## V₄Cr₂Mn₃ in No. 164
DFT-PBEsol results
N(E) within ~0.2 eV of EF: 0.616 states/eV per atom
VRH shear modulus G: 117.2 GPa
polycrystalline Young's modulus (Hill): 305.4 GPa
C11: 411.7 GPa
C12: 172.5 GPa
C13: 197.1 GPa

## Y₃PdPtCd₄ in No. 8
DFT (LDA) results
N(E) within ~0.4 eV of EF: 0.479 states/eV per atom

## U₂S₃OCl₄ in No. 160
HISS+SOC results
remark: doubtful: it includes the strain energy of another functional's geometry
mixing energy relative to UO₂Cl₂ and US₂Cl₂ in the R3̄m structure: 9.876 meV/atom

## MgPd₂Au₅ in No. 55, Cd_Au (site 3 of 3), 1 in 20
HISS results
N(E) within ~0.4 eV of EF: 0.202 states/eV per atom